Simulation summary

Formula & Space group & Case & Method & Remark & Bulk modulus [GPa] \\
\hline
Zr3Ti3Sn2Si & P-62m & - & DFT (PBEsol) & - & 125 \\
ordered Mg0.25Zn0.75CN2 & R-3m, #166 & - & DFT (PBEsol) & - & 117 \\
Al5 Co6 Si1 & Cmmm, #65 & - & DFT (PBEsol) & - & 199 \\
Bi1 Nb1 O6 Sr2 & C2/m, #12 & - & r2SCAN meta-GGA & - & 137 \\
Hf2TeSe & P-6m2 & - & SevenNet-l3i5 (machine-learned potential) & - & 116 \\
Mg1 Zr8 & P6/mmm, #191 & - & MACE-MPA-0 (machine-learned potential) & - & 87 \\
ordered LuIn0.5Ga0.5CO & P3m1, #156 & - & DFT (PBEsol) & - & 152 \\
Sc3As2Se & C2/c & - & MACE-MPA-0 (machine-learned potential) & - & 78 \\
Ag1 Bi1 Cs1 Rb1 & P21/m, #11 & - & r2SCAN meta-GGA & - & 15 \\
Ti2Rh4Ni2B & I4/mmm & - & DFT (PBEsol) & - & 242 \\
ordered Rb1.5KLi0.5Bi & R-3m, #166 & - & HSE06 hybrid DFT & - & 12 \\
Cu1 Pb1 Sr1 & P63/mmc, #194 & - & HSEsol & doubtful: it relaxed to a cell whose proportions differ from the given one's by over 8% & 44 \\
Al1 Cd1 Sb1 Se1 & R3m, #160 & - & DFT (PBEsol) & - & 52 \\
O6 Pd2 Sr1 & P-31m, #162 & - & DFT (PBEsol) & - & 96 \\
Fe4B3 & C2/c & - & MACE-MPA-0 (machine-learned potential) & - & 223 \\
Al5 Co1 Ta1 & P4/mmm, #123 & - & PET-OMat-S (machine-learned potential) & - & 118 \\
aluminum chloride & R-3, #148 & - & rev-vdW-DF2 & - & 24 \\
Cu1 V7 & Im-3m, #229 & - & r2SCAN meta-GGA & - & 191 \\
As1 Bi1 Zr2 & R-3m, #166 & - & DFT (PBEsol) & - & 104 \\
F6 Ga1 K1 Ni1 & P312, #149 & - & PET-OMat-S (machine-learned potential) & - & 38 \\
barium hexaboride & Pm-3m, #221 & - & DFT (PBEsol) & - & 151 \\
Y6As2SbBi3 & C2/m & - & PET-MAD-S 1.6 (machine-learned potential) & - & 57 \\
ordered NbReS3.5Te0.5 & Pm, #6 & - & rVV10 & - & 53 \\
B2 Fe2 Pt1 & P4/mbm, #127 & - & DFT (PBEsol) & - & 262 \\
Bi1 N3 Pt2 & P21, #4 & - & PET-MAD-S 1.6 (machine-learned potential) & - & 93 \\
Al2 B2 P3 Sb1 & Cm, #8 & - & r2SCAN meta-GGA & - & 104 \\
Co1 Ni3 Ru4 & Imm2, #44 & - & PET-OMat-S (machine-learned potential) & - & 236 \\
Fe3 Pd1 & Immm, #71 & - & PET-OMat-S (machine-learned potential) & - & 160 \\
Al4 Cu2 Ni1 & Cmmm, #65 & fixed IrCu2Al4 cell & BEEF-vdW & - & 95 \\
Au3 Nb4 & P6/mmm, #191 & - & r2SCAN meta-GGA & - & 192 \\
ordered W0.5Mo0.5N & P-6m2, #187 & - & PET-OMat-S (machine-learned potential) & - & 354 \\
Ag2 Al4 Pt1 Rh1 & P4mm, #99 & - & DFT (PBEsol) & - & 142 \\